Calculated properties

When adsorbed layer of Cl atoms on Al/Sc-terminated Al3Sc(111) (surface cell area 1.16 nm²) is calculated with optB88-vdW//rev-vdW-DF2 (remark: not checked against measurements), the mean formation energy per adsorbate at 0.9 per nm², against Cl2(g) is -2.65 eV, the mean formation energy per adsorbate at 3.4 per nm², against Cl2(g) is -2.62 eV, the mean formation energy per adsorbate at 5.2 per nm², against Cl2(g) is -2.57 eV, the mean formation energy per adsorbate at 6.9 per nm², against Cl2(g) is -2.52 eV, the mean formation energy per adsorbate at 8.6 per nm², against Cl2(g) is -2.46 eV and the mean formation energy per adsorbate at 10.3 per nm², against Cl2(g) is -2.41 eV. When the ruthenium (0001) surface with adsorbed SiCl (surface cell area 1.02 nm²) is calculated with optB88-vdW//rev-vdW-DF2, the adlayer formation energy per adsorbate at 1.0 nm⁻², from SiH4(g), HCl(g) and H2(g) is -2.55 eV, the adlayer formation energy per adsorbate at 3.9 nm⁻², from SiH4(g), HCl(g) and H2(g) is -2.62 eV, the adlayer formation energy per adsorbate at 5.9 nm⁻², from SiH4(g), HCl(g) and H2(g) is -2.61 eV, the adlayer formation energy per adsorbate at 7.9 nm⁻², from SiH4(g), HCl(g) and H2(g) is -2.60 eV, the adlayer formation energy per adsorbate at 8.8 nm⁻², from SiH4(g), HCl(g) and H2(g) is -2.47 eV and the adlayer formation energy per adsorbate at 9.8 nm⁻², from SiH4(g), HCl(g) and H2(g) is -2.33 eV. We ran optB88-vdW//rev-vdW-DF2 on an adlayer of Me-amd on Ni/Si-terminated NiSi(010) (axes b < a < c) (1.73 nm² cell, Me-amd: N,N'-dimethylacetamidinate) (remark: not checked against measurements) and found that its adlayer formation energy per adsorbate at 0.6 nm⁻², from CH4(g), NH3(g) and H2(g) is 2.01 eV, its adlayer formation energy per adsorbate at 1.2 nm⁻², from CH4(g), NH3(g) and H2(g) is 2.12 eV, its adlayer formation energy per adsorbate at 1.7 nm⁻², from CH4(g), NH3(g) and H2(g) is 2.23 eV, its adlayer formation energy per adsorbate at 2.3 nm⁻², from CH4(g), NH3(g) and H2(g) is 2.33 eV, its adlayer formation energy per adsorbate at 2.9 nm⁻², from CH4(g), NH3(g) and H2(g) is 2.42 eV and its adlayer formation energy per adsorbate at 3.5 nm⁻², from CH4(g), NH3(g) and H2(g) is 2.68 eV. When the platinum (111) surface with adsorbed OH (surface cell area 1.29 nm²) is calculated with optB88-vdW//rev-vdW-DF2 (remark: at best metastable in rev-vdW-DF2), the mean formation energy per adsorbate at 7.0 per nm², against H2O(g) and H2(g) is 0.42 eV and the mean formation energy per adsorbate at 15.5 per nm², against H2O(g) and H2(g) is 0.56 eV. We ran optB88-vdW//rev-vdW-DF2 on the nickel (111) surface with adsorbed CN (surface cell area 0.85 nm²) (remark: not checked against measurements) and found that its adlayer formation energy per adsorbate at 1.2 nm⁻², from CH4(g), NH3(g) and H2(g) is 2.10 eV, its adlayer formation energy per adsorbate at 2.4 nm⁻², from CH4(g), NH3(g) and H2(g) is 2.12 eV, its adlayer formation energy per adsorbate at 3.5 nm⁻², from CH4(g), NH3(g) and H2(g) is 2.14 eV, its adlayer formation energy per adsorbate at 4.7 nm⁻², from CH4(g), NH3(g) and H2(g) is 2.18 eV and its adlayer formation energy per adsorbate at 11.8 nm⁻², from CH4(g), NH3(g) and H2(g) is 2.96 eV. We ran r2SCAN+rVV10//rev-vdW-DF2 on atomic carbon overlayer on the iridium (111) surface (surface cell area 1.03 nm²) and found that its mean formation energy per adsorbate at 11.6 per nm², against CH4(g) and H2(g) is 2.66 eV and its mean formation energy per adsorbate at 12.6 per nm², against CH4(g) and H2(g) is 2.83 eV. When an adlayer of MeCp on Sc/Si-terminated ScSi(010) (axes c < a < b) (surface cell area 1.6 nm²) is calculated with optB88-vdW//rev-vdW-DF2 (remark: not checked against measurements), the mean formation energy per adsorbate at 0.6 per nm², against CH4(g) and H2(g) is 4.17 eV, the mean formation energy per adsorbate at 1.3 per nm², against CH4(g) and H2(g) is 4.14 eV, the mean formation energy per adsorbate at 1.9 per nm², against CH4(g) and H2(g) is 4.18 eV, the mean formation energy per adsorbate at 2.5 per nm², against CH4(g) and H2(g) is 4.25 eV, the mean formation energy per adsorbate at 3.1 per nm², against CH4(g) and H2(g) is 4.58 eV and the mean formation energy per adsorbate at 4.4 per nm², against CH4(g) and H2(g) is 5.12 eV. When an adlayer of atomic I on Mo/Si-terminated tetragonal MoSi2(110) (1.25 nm² cell) is calculated with RPBE//rev-vdW-DF2 (remark: not checked against measurements; the surface itself rearranges), the mean formation energy per adsorbate at 8.0 per nm², against I2(g) is -0.61 eV. We ran rev-vdW-DF2 on an adlayer of Cp on Si-terminated tetragonal WSi2(112) (surface cell area 1.66 nm²) (remark: not checked against measurements) and found that its mean formation energy per adsorbate at 0.6 per nm², against CH4(g) and H2(g) is 4.78 eV, its mean formation energy per adsorbate at 1.2 per nm², against CH4(g) and H2(g) is 4.79 eV, its mean formation energy per adsorbate at 1.8 per nm², against CH4(g) and H2(g) is 4.92 eV, its mean formation energy per adsorbate at 2.4 per nm², against CH4(g) and H2(g) is 4.96 eV, its mean formation energy per adsorbate at 3.0 per nm², against CH4(g) and H2(g) is 5.07 eV and its mean formation energy per adsorbate at 3.6 per nm², against CH4(g) and H2(g) is 5.10 eV. We ran rev-vdW-DF2 on Al(CH3)-covered Al-terminated θ-CuAl2(001) (surface cell area 1.46 nm²) (remark: not checked against measurements; the surface itself rearranges; lies above a mixture of thinner and denser layers in rev-vdW-DF2) and found that its average formation energy per adsorbed species at 2.7 per square nanometre, referred to solid aluminum and the gases CH4 and H2 is 0.17 eV and its average formation energy per adsorbed species at 4.1 per square nanometre, referred to solid aluminum and the gases CH4 and H2 is 0.16 eV. We ran RPBE//rev-vdW-DF2 on SiCl/RhSi(011) adlayer system with Si termination (MnP-type, b < a < c) (surface cell area 1.58 nm²) (remark: not checked against measurements; at best metastable in rev-vdW-DF2; lies above a mixture of thinner and denser layers in rev-vdW-DF2) and found that its adlayer formation energy per adsorbate at 8.2 nm⁻², from SiH4(g), HCl(g) and H2(g) is -0.80 eV and its adlayer formation energy per adsorbate at 8.8 nm⁻², from SiH4(g), HCl(g) and H2(g) is -0.70 eV. When CH(ads) on CoSi2(110), mixed Co–Si termination (surface cell area 1.21 nm²) is calculated with RPBE//rev-vdW-DF2 (remark: not checked against measurements), the mean formation energy per adsorbate at 0.8 per nm², against CH4(g) and H2(g) is 1.36 eV, the mean formation energy per adsorbate at 2.5 per nm², against CH4(g) and H2(g) is 1.55 eV and the mean formation energy per adsorbate at 4.9 per nm², against CH4(g) and H2(g) is 1.62 eV. We ran rev-vdW-DF2 on an adlayer of N(CH3)2 on Mo(110) (1.12 nm² cell) (remark: the surface itself rearranges; a forced packing, past saturation) and found that its adlayer formation energy per adsorbate at 7.1 nm⁻², from CH4(g), NH3(g) and H2(g) is 2.03 eV. When a layer of adsorbed SiH3 on silicon-terminated TaSi2 (10-12) (surface cell area 1.53 nm²) is calculated with r2SCAN+rVV10//rev-vdW-DF2 (remark: not checked against measurements; the surface itself rearranges; at best metastable in rev-vdW-DF2), the mean formation energy per adsorbate at 9.2 per nm², against SiH4(g) and H2(g) is -0.22 eV. When an adlayer of CHC on Al/Rh-terminated RhAl(110) (1.01 nm² cell) is calculated with rev-vdW-DF2 (remark: not checked against measurements), the mean formation energy per adsorbate at 1.0 per nm², against CH4(g) and H2(g) is 3.07 eV, the mean formation energy per adsorbate at 2.0 per nm², against CH4(g) and H2(g) is 3.09 eV, the mean formation energy per adsorbate at 4.0 per nm², against CH4(g) and H2(g) is 3.07 eV, the mean formation energy per adsorbate at 4.9 per nm², against CH4(g) and H2(g) is 3.28 eV, the mean formation energy per adsorbate at 5.9 per nm², against CH4(g) and H2(g) is 3.46 eV and the mean formation energy per adsorbate at 7.9 per nm², against CH4(g) and H2(g) is 3.85 eV. We ran rev-vdW-DF2 on an adlayer of N(CH3)2 on Si-terminated C54-TiSi2(111) (1.36 nm² cell) (remark: not checked against measurements) and found that its adlayer formation energy per adsorbate at 0.7 nm⁻², from CH4(g), NH3(g) and H2(g) is 0.96 eV, its adlayer formation energy per adsorbate at 2.2 nm⁻², from CH4(g), NH3(g) and H2(g) is 0.93 eV, its adlayer formation energy per adsorbate at 2.9 nm⁻², from CH4(g), NH3(g) and H2(g) is 1.00 eV, its adlayer formation energy per adsorbate at 3.7 nm⁻², from CH4(g), NH3(g) and H2(g) is 1.08 eV and its adlayer formation energy per adsorbate at 5.1 nm⁻², from CH4(g), NH3(g) and H2(g) is 1.32 eV. We ran optB88-vdW//rev-vdW-DF2 on Co-covered CoAl(110) surface with Al/Co termination (atomic Co adlayer) (surface cell area 0.91 nm²) (remark: not checked against measurements; at best metastable in rev-vdW-DF2; lies above a mixture of thinner and denser layers in rev-vdW-DF2) and found that its average formation energy per adsorbate at a coverage of 18.6 nm⁻², relative to bulk Co is 0.35 eV. When a layer of adsorbed NH on silicon-terminated NiSi2 (111) (surface cell area 1.15 nm²) is calculated with optB88-vdW//rev-vdW-DF2 (remark: not checked against measurements; the surface itself rearranges), the mean formation energy per adsorbate at 12.2 per nm², against NH3(g) and H2(g) is 0.01 eV. When layer of C adatoms on the Si-terminated (110) surface of Mo5Si3 (surface cell area 1.01 nm²) is calculated with r2SCAN+rVV10//rev-vdW-DF2 (remark: not checked against measurements; the surface itself rearranges), the mean formation energy per adsorbate at 8.0 per nm², against CH4(g) and H2(g) is 2.50 eV, the mean formation energy per adsorbate at 9.9 per nm², against CH4(g) and H2(g) is 2.51 eV, the mean formation energy per adsorbate at 11.9 per nm², against CH4(g) and H2(g) is 2.60 eV and the mean formation energy per adsorbate at 12.9 per nm², against CH4(g) and H2(g) is 2.65 eV. We ran RPBE//rev-vdW-DF2 on Cl adlayer on IrSi(011) with Si termination, indexed with b < a < c (surface cell area 1.57 nm²) (remark: not checked against measurements; the surface itself rearranges) and found that its mean formation energy per adsorbate at 11.4 per nm², against Cl2(g) is -0.96 eV. We ran RPBE//rev-vdW-DF2 on an adlayer of NH2 on Ru/Si-terminated CsCl-type RuSi(110) (0.97 nm² cell) (remark: not checked against measurements; at best metastable in rev-vdW-DF2; lies above a mixture of thinner and denser layers in rev-vdW-DF2) and found that its mean formation energy per adsorbate at 13.4 per nm², against NH3(g) and H2(g) is 0.81 eV. When a layer of adsorbed CHC on aluminum-terminated Al3Ti (110) (surface cell area 1.4 nm²) is calculated with r2SCAN+rVV10//rev-vdW-DF2 (remark: not checked against measurements; the surface itself rearranges; lies above a mixture of thinner and denser layers in rev-vdW-DF2), the mean formation energy per adsorbate at 2.9 per nm², against CH4(g) and H2(g) is 3.34 eV. When an adlayer of atomic F on Si-terminated Mo3Si(110) (1.35 nm² cell) is calculated with RPBE//rev-vdW-DF2 (remark: not checked against measurements), the mean formation energy per adsorbate at 0.7 per nm², against F2(g) is -3.71 eV, the mean formation energy per adsorbate at 3.0 per nm², against F2(g) is -3.69 eV and the mean formation energy per adsorbate at 5.9 per nm², against F2(g) is -3.64 eV. When atomic nitrogen overlayer on the tungsten (110) surface (surface cell area 1.14 nm²) is calculated with RPBE//rev-vdW-DF2 (remark: the surface itself rearranges; a forced packing, past saturation), the mean formation energy per adsorbate at 16.7 per nm², against N2(g) is -0.45 eV.